Formula	Space group	System	Theory	Remark	Result	lab value
Na2NiPdF6	No. 14	-	PBE	-	maximum local magnetic moment 1.48 μB; magnetisation μ_0M 0.00 T	-
Cr3Si	Pm-3n	-	PBE	-	magnetic moment 0.00 Bohr magnetons per atom	-
InSbSe3	No. 62	-	r2SCAN	-	r2SCAN-calculated ε_inf 10.65	-
La4N2Se3	C2/c	-	r2SCAN	-	ΔE_f -2.14 eV atom⁻¹	-
Cu2ZnO3	No. 119	double counting: following, kelvin: 600	PBEsol+DMFT at 600 K, paramagnetic	-	DMFT long-time local moment along one axis in the paramagnetic state, maximum over sites 0.8 μB; largest equal-time local moment along one axis in DMFT 0.94 μB	-
Mn2Ni3Si3	No. 193	-	r2SCAN	-	mean atomic volume 12.9 A^3/atom	-
CsInSn2Se6	P1	-	r2SCAN	-	mean atomic volume 33.4 A^3/atom	-
EuF2	No. 189	-	r2SCAN	-	ΔE_f -4.08 eV atom⁻¹	EuF2 (Fm-3m): formation enthalpy = -1188 kJ/mol
Rb2KSc(BO3)2	No. 164	-	r2SCAN	-	mean atomic volume 14.0 A^3/atom	-
LiSbS2	No. 62	-	HSE06	-	calculated E_gap 2.37 eV	-
MgRhSi	No. 129	-	r2SCAN	-	magnetic moment 0.00 Bohr magnetons per atom	-
Sr2Pb	Pnma	-	r2SCAN+rVV10	-	magnetic moment 0.00 Bohr magnetons per atom	-
Ac4Cu3IrO12	No. 12	-	r2SCAN	-	crystallographic density D_x 9.74 g/cm3; formation energy with respect to competing phases 19 meV per atom; atomisation energy per atom 5.62 eV atom⁻¹; total density of states (TDOS) at E_F 0.24 per eV per atom	-
BaFe2O4·H2O	Cm	-	r2SCAN+rVV10	-	maximum local magnetic moment 3.44 μB; magnetisation μ_0M 0.00 T; FM stabilisation energy against the most favourable competing order -474.2 meV per magnetic atom	-
Cu4SiP8	I41/a	-	HSE06	-	calculated E_gap 1.98 eV	-
KAgF4	I4/mcm	-	r2SCAN	-	reaction energy for F2 evolution 2.67 eV per molecule; mass loss as F2 in the first decomposition step 8.5 %	-
TmMg5Tl3	No. 107	-	r2SCAN	4f moments left out	maximum local magnetic moment 0.16 μB; magnetisation μ_0M 0.02 T; absolute value of the spin polarization at E_F 2 %; FM stabilisation energy against the most favourable competing order 11 meV per magnetic atom	-
Tl3CoCl5	No. 140	-	r2SCAN+U	-	crystallographic density D_x 5.52 g/cm3; formation energy with respect to competing phases -8 meV per atom	-
RbAlH2	No. 63	-	HSE06	-	calculated E_gap 1.63 eV	-
half-Heusler ZrPdPb	F-43m	-	r2SCAN	-	crystallographic density D_x 10.07 g/cm3; formation energy with respect to competing phases -106 meV per atom; atomisation energy per atom 4.84 eV atom⁻¹	-
VCrBeB2	No. 136	spin-unpolarized	r2SCAN	-	modulus of elasticity in shear 98.6 GPa; elastic modulus 262 GPa	-
Tl2SiKrF6	No. 139	-	r2SCAN	-	crystallographic density D_x 5.65 g/cm3; atomisation energy per atom 3.97 eV atom⁻¹	-
LaBiF6	No. 187	-	r2SCAN	-	ΔE_f -3.53 eV atom⁻¹	-
RbInTe2	I4/mcm	-	HSEsol	-	calculated minimum direct band gap 2.19 eV; crystallographic density D_x 5.33 g/cm3; formation energy with respect to competing phases -68 meV per atom	-